Computed values

Al2O3 [Pbcn, No. 60], substitutional tin on the aluminum site, 1/16 substitution
functional: DD-r2SCANH
calculated maximum gap around the Fermi energy: 4.495 eV
calculated energy gap between occupied and unoccupied states: 2.699 eV
M_tot per cell: 1 μ_B
maximum atom-resolved spin moment: 0.236 μ_B
experiment: undoped Al2O3 (phase not stated): band gap 8.8 eV (approximate)

orthorhombic perovskite ScAlO3
functional: DFT (r2SCAN)
calculated maximum gap around the Fermi energy: 5.280 eV
calculated energy gap between occupied and unoccupied states: 5.280 eV

ZnTa2N4 [Fd-3m, No. 227]
functional: hybrid DFT (HSE06)
calculated maximum gap around the Fermi energy: 1.163 eV
calculated energy gap between occupied and unoccupied states: 1.163 eV

wurtzite ZnSe
functional: PBEsol+SOC
calculated maximum gap around the Fermi energy: 1.088 eV
calculated energy gap between occupied and unoccupied states: 1.088 eV
experiment: band gap 2.83 eV (wurtzite, 300 K)

YAgSeTe [Cmm2]
functional: hybrid DFT (HSE06)
calculated maximum gap around the Fermi energy: 1.380 eV
calculated energy gap between occupied and unoccupied states: 1.380 eV

RbAlC2O6 [R-3, No. 148], substitutional cadmium on the aluminum site, 1/4 substitution
functional: DFT (r2SCAN)
calculated maximum gap around the Fermi energy: 5.085 eV
calculated energy gap between occupied and unoccupied states: 0.000 eV

Ag2CdSiSe2Te2 [C2, No. 5]
functional: optB88-vdW
calculated maximum gap around the Fermi energy: 0.395 eV
calculated energy gap between occupied and unoccupied states: 0.395 eV

open-framework Si (Si24)
functional: GW (G0W0@PBEsol)
calculated maximum gap around the Fermi energy: 0.793 eV
calculated energy gap between occupied and unoccupied states: 0.793 eV
experiment: band gap 1.3 eV (open-framework Si24, quasidirect)

La4MnOS6 [P63mc, No. 186], substitutional nitrogen on the oxygen site, 1/4 substitution
functional: HSE12s
remark: not the ground state
calculated maximum gap around the Fermi energy: 3.254 eV
calculated energy gap between occupied and unoccupied states: 0.000 eV
M_tot per cell: 19 μ_B
maximum atom-resolved spin moment: 4.601 μ_B

Cs4AuCuAs2 [C2/m, No. 12], neutral copper-on-gold antisite, supercell of 32 atoms
functional: CAM-B3LYP
calculated maximum gap around the Fermi energy: 4.225 eV
calculated energy gap between occupied and unoccupied states: 4.225 eV

HfTi2GeO8 [Pm, No. 6], neutral oxygen vacancy defect (site 7 of 8), supercell of 24 atoms
functional: GW (G0W0@r2SCAN)
calculated maximum gap around the Fermi energy: 2.925 eV
calculated energy gap between occupied and unoccupied states: 2.355 eV

BeAg2GeS4 [I-4, No. 82], substitutional indium on the germanium site, 1/4 substitution
functional: DFT (r2SCAN)
calculated maximum gap around the Fermi energy: 1.843 eV
calculated energy gap between occupied and unoccupied states: 0.000 eV

YGaAl6N8 [P-42m, No. 111], neutral nitrogen vacancy defect (next to 3 Al and 1 Ga), supercell of 32 atoms
functional: hybrid DFT (HSE06)
remark: doubtful
calculated maximum gap around the Fermi energy: 2.231 eV
M_tot per cell: 1 μ_B

In2GaAlP4 [Pc], neutral P vacancy (next to 1 Ga and 3 In), 32-atom cell
functional: hybrid DFT (HSE06)
calculated maximum gap around the Fermi energy: 1.116 eV
calculated energy gap between occupied and unoccupied states: 0.000 eV
experiment: undoped Al0.25Ga0.25In0.5P (alloy, F-43m): band gap 2.25 eV (disordered alloy, at direct-indirect crossover composition)

ZnIn2SiO6 [R-3, No. 148], substitutional iron on the silicon site, 1/4 substitution
functional: DD-RSH-CAM
remark: doubtful
calculated maximum gap around the Fermi energy: 4.066 eV

ordered PbSnSe0.5Te1.5 [R3m, No. 160]
functional: hybrid DFT (HSE06)
calculated maximum gap around the Fermi energy: 0.711 eV
calculated energy gap between occupied and unoccupied states: 0.711 eV

NiPtF6 [R-3]
functional: BLYP
calculated maximum gap around the Fermi energy: 1.073 eV
calculated energy gap between occupied and unoccupied states: 1.073 eV

P [Amm2, No. 38], neutral copper in an interstitial position, supercell of 24 atoms
functional: HSE06+D3(BJ)
calculated maximum gap around the Fermi energy: 1.311 eV
calculated energy gap between occupied and unoccupied states: 0.000 eV
experiment: undoped P (bulk phosphorene (black phosphorus)): band gap 0.3 eV (298 K, bulk)

ordered Mg0.25Cd0.5Hg0.25Se [Pmm2, No. 25], neutral cadmium-on-mercury antisite, supercell of 32 atoms
functional: MGGAC
calculated maximum gap around the Fermi energy: 1.809 eV
calculated energy gap between occupied and unoccupied states: 1.809 eV

Ag2HgSnS3Te [Cm, No. 8]
functional: hybrid DFT (HSE06)
calculated maximum gap around the Fermi energy: 0.701 eV
calculated energy gap between occupied and unoccupied states: 0.701 eV

ordered Mg0.625Zn0.375O [Pm, No. 6], neutral oxygen vacancy defect (site 4 of 8), supercell of 32 atoms
functional: sX-LDA
calculated maximum gap around the Fermi energy: 2.277 eV
calculated energy gap between occupied and unoccupied states: 2.277 eV

Mg2C3 [C2/m, No. 12], substitutional silicon on the carbon site (5-fold site), 1/36 substitution
functional: DFT-PBEsol
calculated maximum gap around the Fermi energy: 1.204 eV
calculated energy gap between occupied and unoccupied states: 1.204 eV

B3N2As [I-4m2, No. 119]
functional: hybrid DFT (HSE06)
calculated maximum gap around the Fermi energy: 1.709 eV
calculated energy gap between occupied and unoccupied states: 1.709 eV

ordered Ga0.5Al0.5As0.875Sb0.125 [Cm, No. 8], neutral arsenic vacancy defect (site 3 of 7), supercell of 32 atoms
functional: hybrid DFT (HSE06)
calculated maximum gap around the Fermi energy: 0.220 eV
calculated energy gap between occupied and unoccupied states: 0.000 eV